Computed values

α-cristobalite SiO₂(101) slab with single (Q3) silanols at a coverage of 4.9 nm⁻², C atom (in C3H9OSi; bonded to 3 H and Si; one of 2 alike) of the adsorbed product of the step O-SiMe3* + H2O2 → O-SiMe2(OMe)* + H2O (earlier: SiMe3(NMe2) binds at O-H and loses NMe2 as HNMe2), coverage 0.61 per nm²; HSE06 ΔSCF on r2SCAN+rVV10 geometries (remark: its lab check passed, but had no case like this; the product may have lower forms); C 1s core ionization energy (relative to the vacuum level of the surface with no adsorbate, calibrated using one experimental peak) 289.91 eV